First-principles data

compound & symmetry & case & method & remark & result & lab value \\
\hline
MgZn5S5Se & P3m1 & - & DFT (r2SCAN) & - & cell length a 3.871 angstrom; lattice parameter c 19.02 angstrom & - \\
SrPd3Au2 & P6/mmm & - & DFT (r2SCAN) & - & cell length a 5.523 angstrom; lattice parameter c 4.466 angstrom & - \\
copper germanium sulphide & Cmc2_1 & - & SevenNet-0 (machine-learned potential) & - & polycrystalline shear modulus in the Voigt-Reuss-Hill approximation 21.90 GPa; Young's modulus E in the Hill approximation 59.63 GPa; ν_H 0.362; longitudinal sound speed in the polycrystalline material 4.817 km/s; v_t (polycrystal) 2.242 km/s; Debye characteristic temperature from elastic data 282.7 K & Cu2GeS3 (Cc): Debye temperature 254 K (300 K); Cu2GeS3 (high-temperature cubic, F-43m): longitudinal speed of sound 5.66 km/s (polycrystal, ultrasonic) \\
ordered LaIn0.25Ga0.75 & R-3m & (11-20) surface, 13.3-Å-thick slab & DFT (r2SCAN) & doubtful: the cell's symmetry or starting geometry may have kept it from a lower structure & E_vac − E_F 3.07 eV & - \\
rhombohedral graphite (C) & R-3m & Ge substituting for C, 1 in 50 & rVV10 & - & calculated energy of the lowest unoccupied state relative to the highest occupied state 0.183 eV & - \\
CZGeSe & Fmm2 & - & hybrid DFT (HSE06) & - & threshold energy for strong absorption (10 per micrometer) 1.949 eV; R at 589 nm 27.94 %; RI at 589 nm 3.084; extinction coefficient κ (λ = 589 nm) 0.663; RI at 193 nm 2.405; extinction coefficient κ (λ = 193 nm) 1.724 & - \\
Nb4N5 & I4/m & (100) surface, 13.7-Å-thick slab & DFT (PBEsol) & - & density of electronic states g(E) within roughly 0.2 eV on either side of the Fermi level 0.317 states/eV per atom & - \\
Ca2Pd3 & P4/mbm & (101) surface, 10.7-Å-thick slab & HISS & doubtful: it includes the strain energy of another functional's geometry & surface energy 0.91 J/m^2 & - \\
CaIrGaAl & R3m & (11-20) surface, 17.1 Å film & DFT-LDA & - & density of electronic states g(E) within roughly 0.2 eV on either side of the Fermi level 0.543 states/eV per atom & - \\
TiMo8 & I4/mmm & neutral Ti antisite on the Mo site (next to 6 Mo and 2 Ti), supercell size: 27 atoms, chemical potential limit: Ti-rich & hybrid DFT (HSE06) & doubtful: it includes the strain energy of another functional's geometry & formation energy E_f -0.21 eV & - \\
RhPO5 & C2/c & - & hybrid DFT (HSE06) & doubtful: the run may have ended in a false, metastable or unconverged electronic or spin state & density of electronic states g(E) within roughly 0.4 eV on either side of the Fermi level 0.162 states/eV per atom; spin polarization near the Fermi level -98.03 % & - \\
Sr2Pd4AuGa3 & P-4m2 & - & DFT (r2SCAN) & - & density of electronic states g(E) within roughly 0.4 eV on either side of the Fermi level 0.432 states/eV per atom & - \\
manganese(II) fluorosulfate & P-3 & atomically thin sheet, 1L & HISS & - & net spin moment 0.45 μB per atom & - \\
BaMgAu2 & - & thin film exposing the (11-20) face, roughly 14 angstroms thick, using the ordered phase's crystallographic axes, outermost gold atoms replaced by palladium & hybrid DFT (HSE06) & - & density of electronic states g(E) within roughly 0.2 eV on either side of the Fermi level 0.335 states/eV per atom & - \\
PdCu6Zn & P-6m2 & - & DFT (PBEsol) & - & density of electronic states g(E) within roughly 0.4 eV on either side of the Fermi level 0.332 states/eV per atom & - \\
SrRhGe3 & I4mm & (100) surface, 6.6-Å-thick slab & HISS & doubtful: it includes the strain energy of another functional's geometry & surface energy 0.92 J/m^2 & - \\
WCo8 & I4/mmm & Ir-for-Co substitution (next to 10 Co and 2 W), 1 of 24 replaced & r2SCAN+rVV10 & - & substitutional energy -0.32 eV & - \\
MgZr4N5 & I4/m & - & DFT (PBEsol) & - & average volume per atom 11.5 A^3/atom & - \\
PdAuSn & I4mm & - & HSE12s & - & density of electronic states g(E) within roughly 0.2 eV on either side of the Fermi level 0.295 states/eV per atom; mean Fermi speed 11.06 10⁵ m/s & - \\
Sn2Ge3Si7 & Cm & Ga-for-Ge substitution (next to 2 Ge and 2 Si), 1 of 9 replaced & hybrid DFT (HSE06) & doubtful: it includes the strain energy of another functional's geometry & substitutional energy 0.47 eV & - \\
Hf2Ti2VSe10 & C2/m & - & rVV10 & - & E_form -1.05 eV atom⁻¹ & - \\
ZrCoC & P-62m & (10-10) surface, 5.1-Å-thick slab & DFT (r2SCAN) & - & surface energy 2.44 J/m^2 & - \\
nickelous chloride & P6_3mc & Se-for-Cl substitution (site 2 of 2), 1 of 16 replaced & hybrid DFT (HSE06) & - & calculated maximum gap around the Fermi energy 1.903 eV; calculated energy of the lowest unoccupied state relative to the highest occupied state 0.000 eV; net magnetic moment of the simulation cell (spin only) 15 μB; largest on-site spin moment 1.637 μB & undoped NiCl2 (phase not stated): band gap 4.7 eV (charge-transfer gap) \\
La4GeP2 & Cmcm & (110) surface, 8.1 Å film & DFT-LDA & doubtful: it includes the strain energy of another functional's geometry & surface energy 1.15 J/m^2 & - \\
Cd4HgS4Se & R3m & (11-20) surface, 4.2-Å-thick slab & DFT (r2SCAN) & - & ionization potential 6.04 eV & - \\
Ru3Rh3Co2 & R-3m & - & SevenNet-l3i5 (machine-learned potential) & - & elastic modulus C44 83.85 GPa; ν_H 0.337; longitudinal sound speed in the polycrystalline material 5.800 km/s; v_t (polycrystal) 2.878 km/s; Debye characteristic temperature from elastic data 403.8 K & - \\
NbIrNi4 & F-43m & neutral Nb antisite on the Ir site, 24-atom cell, μ_i = μ_i(pure element) & DFT (PBEsol) & - & formation energy E_f -0.09 eV & - \\
La2PdCuO6 & - & thin film exposing the (11-20) face, ~8 Å thick, outermost O replaced by Se & DFT (PBEsol) & - & E_vac − E_F 6.26 eV & - \\
CuGa3As2Se2 & P-4m2 & Ge-for-As substitution, 1 of 8 replaced & hybrid DFT (HSE06) & - & calculated maximum gap around the Fermi energy 0.783 eV; calculated energy of the lowest unoccupied state relative to the highest occupied state 0.000 eV & - \\
Pt4CuAg & I-4m2 & - & HSEsol+SOC & doubtful & density of electronic states g(E) within roughly 0.4 eV on either side of the Fermi level 0.319 states/eV per atom & - \\
SrMg5 & P4/mmm & neutral vacant Sr site, cell size N_atoms = 54 & BLYP & - & density of electronic states g(E) within roughly 0.4 eV on either side of the Fermi level 0.506 states/eV per atom & - \\
MgPt5P & P4/mmm & Cl-for-P substitution, 1 of 4 replaced & hybrid DFT (HSE06) & - & density of electronic states g(E) within roughly 0.4 eV on either side of the Fermi level 0.308 states/eV per atom & - \\